Relaxed structures from a DFT study of Cr on Ga's site at the Ga core of the perfect 60° dislocation in GaAs (F-43m)

They can include metastable forms and reference structures, such as a clean host or a free molecule. Learned potentials proposed many of the starting structures, and made any amorphous part.

The defect in the dipole's cell (As288CrGa287, charge +1, net moment 3.6 μB), relaxed in r2SCAN:
576
Lattice="18.9511 -19.7375 -0.8986 22.6495 19.7375 0.508 0 0 16.0337" pbc="T T T"
As 24.96 -0.326 -0.221
Cr 27.197 0.65 -0.06
As 23.059 -3.66 0.017
Ga 18.343 -2.877 -0.002
Ga 25.38 -2.803 0.033
Ga 23.205 -6.139 0.144
As 16.103 -3.753 0.085
As 20.643 -16.858 0.209
Ga 23.023 -16.024 0.206
As 23.189 -13.557 0.237
As 25.609 -10.274 0.234
Ga 20.938 -9.437 0.223
As 20.894 -6.97 0.164
As 27.963 -6.924 0.215
Ga 16.271 -6.194 0.222
As 30.342 -3.45 0.221
Ga 16.117 -16.034 0.265
As 16.276 -13.578 0.326
Ga 25.554 -12.765 0.253
Ga 18.582 -12.735 0.264
As 18.631 -10.276 0.267
Ga 27.956 -9.442 0.276
Ga 30.307 -6.001 0.284
Ga 14.065 -9.487 0.384
As 14.013 -7.063 0.388
Ga 11.648 -3.018 0.413
As 11.14 -0.644 0.385
As 11.78 -10.301 0.509
Ga 32.87 -2.75 0.505
Ga 9.477 -6.371 0.619
As 7.164 -7.053 0.723
As 9.474 -3.989 0.747
As 40.427 -0.435 0.664
As 33.494 -0.323 0.73
Ga 35.906 0.443 0.691
As 36.453 2.867 0.834
Ga 5.174 -2.855 0.877
Ga 1.198 0.443 1.047
Ga 32.094 3.937 0.987
Ga 34.429 7.028 0.956
As 5.71 -0.439 1.073
Ga 8.135 0.332 1.069
As 8.821 2.744 1.139
As 29.854 3.044 1.116
As 32.114 6.331 1.053
Ga 27.563 7.069 1.23
Ga 29.815 10.277 1.16
Ga 11.356 3.45 1.267
As 11.315 6.001 1.253
As 25.312 6.189 1.343
Ga 13.65 6.921 1.329
As 13.658 9.442 1.28
As 27.523 9.49 1.252
Ga 22.971 10.286 1.349
Ga 25.334 13.59 1.338
Ga 25.439 3.741 1.368
As 18.403 6.154 1.408
Ga 20.708 6.986 1.401
As 20.668 9.447 1.376
Ga 16.002 10.27 1.351
As 23.029 12.742 1.38
As 16.065 12.758 1.359
Ga 18.424 13.557 1.398
As 25.507 16.042 1.421
As 14.45 -0.541 1.547
As 16.252 2.835 1.464
As 23.201 2.867 1.5
Ga 18.554 3.688 1.491
As 18.623 16.022 1.46
Ga 20.997 16.865 1.465
As 21.389 -0.434 1.747
Ga 16.681 0.388 1.671
Ga 23.653 0.433 1.728
As 28.329 -0.512 1.857
As 19.531 -3.708 2.024
Ga 21.812 -2.874 1.988
As 26.63 -3.67 2.081
Ga 14.936 -2.926 2.07
Ga 30.261 0.848 2.101
Ga 19.532 -16.021 2.22
Ga 22.039 -12.732 2.24
As 22.094 -10.266 2.23
Ga 24.425 -9.453 2.226
As 17.428 -7.009 2.226
As 24.392 -6.977 2.165
Ga 19.708 -6.164 2.159
Ga 26.719 -6.146 2.195
Ga 29.007 -2.853 2.216
As 17.195 -16.882 2.256
As 19.708 -13.562 2.262
Ga 15.178 -12.729 2.342
As 29.119 -10.321 2.3
Ga 17.487 -9.457 2.275
As 31.48 -6.896 2.322
As 15.201 -10.295 2.373
Ga 12.873 -6.267 2.409
As 12.752 -3.854 2.397
Ga 10.638 -9.527 2.536
Ga 33.856 -6.127 2.46
As 34.019 -3.642 2.511
As 10.616 -7.128 2.596
Ga 36.452 -2.863 2.57
As 36.967 -0.431 2.684
Ga 39.348 0.422 2.674
Ga 6.077 -6.209 2.751
Ga 8.465 -3.094 2.792
Ga 32.584 0.729 2.783
As 6.163 -3.778 2.856
Ga 35.448 3.789 2.853
As 35.535 6.21 2.94
As 2.271 -0.413 3.046
As 33.151 3.087 2.968
As 9.05 -0.727 3.095
Ga 4.649 0.438 3.075
As 5.203 2.865 3.107
Ga 7.652 3.621 3.138
Ga 28.75 3.88 3.148
Ga 30.991 7.104 3.081
As 30.963 9.507 3.141
As 7.759 6.112 3.164
As 28.715 6.291 3.214
Ga 10.139 6.888 3.237
As 12.667 2.705 3.31
As 24.113 9.455 3.342
Ga 12.489 10.313 3.265
Ga 26.395 10.302 3.273
As 26.428 12.739 3.325
Ga 13.15 0.237 3.429
As 26.59 2.88 3.389
Ga 14.987 3.636 3.425
As 14.877 6.121 3.358
As 21.88 6.163 3.41
Ga 17.204 6.966 3.399
Ga 24.16 7.004 3.354
As 17.178 9.444 3.364
Ga 19.506 10.265 3.38
As 19.572 12.731 3.399
Ga 21.901 13.567 3.393
Ga 24.435 16.891 3.439
As 19.766 2.859 3.52
Ga 22.038 3.708 3.492
As 22.099 16.026 3.46
As 17.912 -0.442 3.72
Ga 20.178 0.415 3.714
As 24.831 -0.442 3.789
Ga 27.065 0.46 3.75
As 23.023 -3.71 4.025
Ga 18.345 -2.876 4.005
Ga 25.334 -2.881 4.03
As 16.104 -3.751 4.092
As 20.641 -16.858 4.217
Ga 23.022 -16.024 4.214
As 23.188 -13.557 4.245
As 25.607 -10.275 4.242
Ga 20.929 -9.452 4.231
As 20.877 -6.99 4.172
As 27.962 -6.929 4.226
Ga 16.273 -6.192 4.23
Ga 23.186 -6.173 4.153
Ga 16.113 -16.036 4.271
As 16.272 -13.582 4.333
Ga 25.553 -12.766 4.262
Ga 18.578 -12.741 4.273
As 18.624 -10.284 4.275
Ga 27.955 -9.445 4.286
Ga 30.312 -6.026 4.311
As 30.368 -3.486 4.261
Ga 14.071 -9.481 4.392
As 14.016 -7.058 4.396
Ga 11.648 -3.018 4.42
As 11.14 -0.644 4.393
As 11.786 -10.291 4.518
Ga 32.892 -2.753 4.517
Ga 9.477 -6.372 4.627
As 7.164 -7.054 4.731
As 40.424 -0.433 4.671
As 33.503 -0.325 4.747
Ga 35.911 0.441 4.702
As 9.474 -3.989 4.755
As 36.448 2.867 4.839
Ga 5.174 -2.856 4.885
Ga 32.128 3.966 5.011
Ga 34.441 7.041 4.966
As 5.71 -0.44 5.081
Ga 8.135 0.332 5.077
Ga 1.196 0.443 5.054
As 8.821 2.744 5.148
As 29.894 3.1 5.142
As 32.128 6.354 5.065
Ga 27.564 7.064 5.238
Ga 29.815 10.275 5.167
Ga 11.356 3.45 5.275
As 11.314 6 5.262
As 25.315 6.175 5.349
Ga 13.65 6.921 5.339
As 13.657 9.441 5.291
As 27.524 9.486 5.259
Ga 25.334 13.589 5.345
Ga 25.448 3.725 5.395
As 18.403 6.152 5.415
Ga 20.708 6.985 5.409
As 20.668 9.446 5.383
Ga 16.001 10.269 5.36
Ga 22.973 10.281 5.354
As 23.029 12.739 5.386
As 16.065 12.758 5.368
Ga 18.424 13.558 5.406
As 25.507 16.041 5.428
As 16.252 2.834 5.472
As 23.209 2.855 5.508
Ga 18.554 3.687 5.499
As 18.623 16.023 5.469
Ga 20.996 16.867 5.473
As 14.452 -0.541 5.554
Ga 16.684 0.388 5.677
Ga 23.629 0.417 5.749
As 21.371 -0.441 5.764
As 28.279 -0.365 5.829
As 19.523 -3.715 6.033
Ga 21.803 -2.883 5.998
As 26.61 -3.661 6.086
Ga 14.937 -2.926 6.078
Ga 30.271 0.905 6.092
Ga 19.531 -16.022 6.228
Ga 22.039 -12.733 6.249
As 22.094 -10.267 6.239
Ga 24.425 -9.454 6.236
As 17.424 -7.012 6.236
As 24.392 -6.978 6.175
Ga 19.704 -6.171 6.168
Ga 26.721 -6.142 6.204
Ga 28.956 -2.781 6.163
As 17.193 -16.882 6.264
As 19.708 -13.563 6.27
As 29.119 -10.322 6.31
Ga 17.486 -9.459 6.284
As 31.484 -6.904 6.342
Ga 15.18 -12.729 6.352
As 15.201 -10.295 6.382
Ga 12.875 -6.265 6.418
As 12.752 -3.852 6.405
Ga 10.641 -9.523 6.545
Ga 33.858 -6.129 6.471
As 34.023 -3.643 6.528
As 10.617 -7.124 6.605
Ga 36.455 -2.864 6.582
As 36.969 -0.432 6.696
Ga 39.35 0.421 6.685
Ga 6.077 -6.209 6.759
Ga 8.466 -3.093 6.8
Ga 32.575 0.728 6.794
As 6.163 -3.777 6.864
Ga 35.459 3.79 6.866
As 35.539 6.211 6.95
As 33.169 3.085 6.983
As 9.052 -0.726 7.104
As 2.271 -0.413 7.053
Ga 4.649 0.438 7.083
As 5.202 2.865 7.115
Ga 7.651 3.621 7.146
Ga 30.995 7.113 7.092
Ga 28.758 3.898 7.166
As 7.758 6.112 7.172
As 28.717 6.306 7.229
Ga 10.138 6.887 7.246
As 30.965 9.515 7.151
As 12.667 2.705 7.318
As 24.113 9.454 7.348
Ga 12.49 10.308 7.28
Ga 26.395 10.303 7.278
As 26.429 12.74 7.332
Ga 13.153 0.237 7.438
As 26.594 2.908 7.419
Ga 14.986 3.636 7.433
As 14.876 6.121 7.366
As 21.881 6.16 7.415
Ga 17.203 6.966 7.406
Ga 24.161 7.003 7.356
As 17.178 9.443 7.372
Ga 19.506 10.266 7.386
As 19.572 12.732 7.406
Ga 21.9 13.57 7.397
Ga 24.435 16.891 7.446
As 19.765 2.858 7.528
Ga 22.039 3.703 7.495
As 22.099 16.027 7.467
As 17.903 -0.445 7.731
Ga 20.164 0.412 7.726
As 24.825 -0.434 7.805
Ga 27.045 0.497 7.775
As 23.02 -3.707 8.035
Ga 18.341 -2.879 8.015
Ga 25.328 -2.871 8.045
As 16.102 -3.752 8.102
As 20.641 -16.858 8.225
Ga 23.023 -16.024 8.222
Ga 20.93 -9.452 8.24
As 20.878 -6.99 8.181
As 27.961 -6.921 8.235
Ga 16.272 -6.193 8.239
Ga 23.186 -6.171 8.162
As 30.339 -3.435 8.237
Ga 16.118 -16.036 8.282
As 16.274 -13.581 8.343
As 23.189 -13.557 8.254
Ga 25.554 -12.765 8.271
Ga 18.579 -12.74 8.282
As 18.625 -10.284 8.284
As 25.608 -10.274 8.252
Ga 27.955 -9.441 8.294
Ga 30.302 -5.994 8.307
Ga 14.071 -9.481 8.401
As 14.015 -7.059 8.405
Ga 11.649 -3.017 8.43
As 11.142 -0.643 8.401
As 11.786 -10.29 8.527
Ga 32.878 -2.741 8.521
Ga 9.479 -6.369 8.636
As 7.165 -7.05 8.74
As 40.428 -0.434 8.679
Ga 35.911 0.443 8.712
As 9.475 -3.987 8.764
As 33.501 -0.319 8.756
Ga 5.174 -2.855 8.893
As 36.456 2.868 8.852
Ga 32.134 3.967 9.019
Ga 34.443 7.042 8.975
As 5.71 -0.439 9.089
Ga 8.135 0.332 9.085
Ga 1.198 0.443 9.063
As 32.13 6.355 9.074
As 8.821 2.744 9.156
As 29.899 3.103 9.155
Ga 27.56 7.076 9.249
Ga 29.816 10.28 9.177
Ga 11.356 3.45 9.284
As 11.314 6 9.271
Ga 13.651 6.92 9.35
As 13.659 9.44 9.304
As 27.523 9.496 9.268
Ga 25.441 3.745 9.413
As 18.401 6.153 9.422
As 25.309 6.191 9.359
Ga 20.705 6.986 9.412
As 20.667 9.448 9.388
Ga 16.003 10.269 9.369
Ga 22.97 10.291 9.354
As 23.028 12.746 9.391
As 16.067 12.757 9.379
Ga 18.426 13.557 9.415
Ga 25.334 13.59 9.353
As 25.507 16.042 9.436
As 16.249 2.833 9.479
As 23.205 2.863 9.516
Ga 18.549 3.687 9.504
As 18.626 16.022 9.479
Ga 20.998 16.865 9.482
As 14.452 -0.541 9.565
Ga 16.683 0.387 9.69
As 21.366 -0.438 9.774
As 28.266 -0.347 9.849
Ga 23.623 0.425 9.763
As 19.523 -3.714 10.043
Ga 21.801 -2.879 10.009
As 26.609 -3.652 10.096
Ga 14.937 -2.926 10.088
Ga 30.266 0.909 10.115
Ga 19.534 -16.021 10.238
As 22.095 -10.266 10.248
Ga 24.426 -9.45 10.245
As 17.424 -7.012 10.245
As 24.393 -6.974 10.184
Ga 19.704 -6.169 10.177
Ga 26.72 -6.133 10.213
Ga 28.953 -2.761 10.171
As 17.197 -16.882 10.275
As 19.709 -13.562 10.28
Ga 22.04 -12.732 10.258
As 29.119 -10.318 10.318
Ga 17.486 -9.459 10.293
As 31.477 -6.881 10.343
Ga 15.181 -12.729 10.361
As 15.201 -10.295 10.391
Ga 12.875 -6.265 10.427
As 12.753 -3.852 10.415
Ga 33.856 -6.123 10.477
As 34.018 -3.639 10.53
Ga 10.641 -9.522 10.553
As 10.617 -7.124 10.614
Ga 36.453 -2.863 10.588
As 36.974 -0.432 10.702
Ga 39.353 0.421 10.692
Ga 6.077 -6.206 10.768
Ga 8.466 -3.093 10.809
Ga 32.576 0.729 10.805
As 6.163 -3.776 10.873
Ga 35.459 3.789 10.876
As 33.169 3.085 10.993
As 35.539 6.211 10.959
As 9.051 -0.726 11.112
As 2.271 -0.413 11.062
Ga 4.65 0.438 11.092
As 5.202 2.866 11.124
Ga 30.995 7.114 11.1
Ga 7.652 3.622 11.155
Ga 28.751 3.906 11.169
As 7.759 6.114 11.181
As 28.715 6.313 11.236
As 30.966 9.516 11.16
As 12.668 2.704 11.327
Ga 10.139 6.89 11.255
Ga 12.487 10.321 11.286
Ga 26.394 10.308 11.288
As 26.429 12.744 11.342
Ga 13.15 0.236 11.447
As 26.583 2.924 11.429
Ga 14.987 3.635 11.442
As 14.879 6.12 11.375
As 21.874 6.168 11.42
Ga 17.205 6.966 11.415
Ga 24.145 7.034 11.351
As 17.181 9.443 11.381
As 24.106 9.476 11.351
Ga 19.508 10.265 11.395
As 19.574 12.731 11.416
Ga 21.902 13.567 11.408
As 19.754 2.859 11.533
Ga 22.022 3.711 11.495
As 22.101 16.026 11.477
Ga 24.436 16.891 11.455
As 17.909 -0.442 11.744
Ga 20.173 0.416 11.741
As 24.821 -0.423 11.816
Ga 27.039 0.512 11.812
As 23.022 -3.701 12.045
Ga 18.344 -2.876 12.026
As 16.105 -3.751 12.112
Ga 25.328 -2.86 12.055
As 20.643 -16.858 12.235
Ga 23.024 -16.023 12.232
Ga 20.931 -9.449 12.249
As 20.879 -6.987 12.19
As 27.962 -6.915 12.242
Ga 16.273 -6.193 12.249
Ga 23.187 -6.165 12.171
As 30.336 -3.413 12.249
Ga 16.118 -16.035 12.291
As 23.19 -13.555 12.263
Ga 25.555 -12.762 12.28
Ga 18.58 -12.739 12.291
As 18.626 -10.282 12.293
As 25.609 -10.27 12.261
Ga 27.956 -9.437 12.303
Ga 30.3 -5.981 12.318
As 16.275 -13.581 12.352
Ga 14.07 -9.482 12.41
As 14.016 -7.059 12.414
Ga 11.649 -3.017 12.438
As 11.141 -0.643 12.41
As 11.785 -10.292 12.536
Ga 32.88 -2.739 12.527
Ga 9.479 -6.369 12.645
As 7.165 -7.049 12.749
As 40.427 -0.434 12.689
Ga 35.918 0.441 12.717
As 9.475 -3.987 12.773
As 33.515 -0.323 12.758
Ga 5.174 -2.855 12.902
As 36.457 2.867 12.861
Ga 32.125 3.962 13.026
Ga 34.44 7.039 12.983
As 5.71 -0.439 13.098
Ga 8.135 0.332 13.094
Ga 1.198 0.443 13.072
As 32.126 6.351 13.081
As 8.821 2.744 13.165
As 29.89 3.098 13.155
Ga 29.816 10.281 13.185
Ga 11.357 3.45 13.292
As 11.315 6.001 13.279
Ga 27.561 7.079 13.256
As 13.659 9.443 13.306
As 27.524 9.499 13.278
Ga 25.396 3.82 13.375
As 18.403 6.153 13.433
As 25.293 6.243 13.351
Ga 13.651 6.921 13.355
Ga 20.707 6.987 13.424
As 20.668 9.448 13.4
Ga 16.003 10.271 13.377
Ga 22.971 10.286 13.371
As 23.029 12.743 13.404
As 16.066 12.759 13.384
Ga 18.425 13.558 13.423
Ga 25.334 13.59 13.363
As 25.507 16.043 13.445
As 16.251 2.834 13.49
As 23.19 2.876 13.509
Ga 18.552 3.688 13.516
As 18.624 16.022 13.486
Ga 20.997 16.866 13.491
As 14.45 -0.542 13.573
Ga 16.681 0.387 13.698
As 21.39 -0.423 13.791
Ga 23.654 0.447 13.79
As 28.199 -0.32 13.928
Ga 21.812 -2.864 14.02
As 19.533 -3.705 14.053
As 26.615 -3.646 14.103
Ga 14.935 -2.927 14.096
Ga 30.246 0.896 14.115
Ga 19.534 -16.02 14.247
As 24.397 -6.967 14.191
Ga 19.709 -6.162 14.186
Ga 26.724 -6.129 14.223
Ga 28.948 -2.735 14.19
As 17.197 -16.882 14.283
As 19.71 -13.561 14.288
Ga 22.041 -12.73 14.267
As 22.097 -10.262 14.256
As 29.12 -10.32 14.324
Ga 17.487 -9.456 14.301
Ga 24.427 -9.446 14.255
As 17.428 -7.008 14.253
As 31.48 -6.89 14.343
Ga 15.178 -12.73 14.369
As 15.201 -10.295 14.4
Ga 12.873 -6.268 14.435
As 12.751 -3.855 14.423
Ga 33.856 -6.123 14.484
As 34.016 -3.638 14.539
Ga 10.635 -9.529 14.562
As 10.614 -7.129 14.622
Ga 36.451 -2.863 14.597
As 36.972 -0.432 14.713
Ga 39.352 0.421 14.702
Ga 6.077 -6.207 14.777
Ga 8.465 -3.093 14.818
Ga 32.564 0.714 14.793
As 6.163 -3.776 14.882
Ga 35.452 3.785 14.882
As 33.16 3.072 14.996
As 35.536 6.207 14.967
As 9.051 -0.726 15.121
As 2.271 -0.413 15.071
Ga 4.65 0.438 15.1
As 5.203 2.865 15.132
Ga 30.985 7.101 15.106
Ga 7.652 3.621 15.163
Ga 28.7 3.87 15.161
As 7.76 6.113 15.189
As 28.705 6.289 15.241
As 30.96 9.505 15.167
As 12.667 2.705 15.336
As 26.494 2.922 15.338
Ga 10.139 6.889 15.262
Ga 12.489 10.316 15.289
Ga 26.395 10.307 15.299
As 14.878 6.121 15.383
As 21.877 6.166 15.434
Ga 17.205 6.966 15.424
Ga 24.153 7.017 15.381
As 17.18 9.444 15.389
As 24.11 9.465 15.37
Ga 19.507 10.266 15.405
As 19.573 12.732 15.424
As 26.428 12.743 15.351
Ga 21.901 13.567 15.418
Ga 13.15 0.237 15.455
As 19.762 2.861 15.546
Ga 14.987 3.636 15.45
Ga 22.035 3.71 15.51
As 22.1 16.026 15.485
Ga 24.435 16.891 15.464
As 17.906 -0.443 15.75
Ga 20.168 0.416 15.743
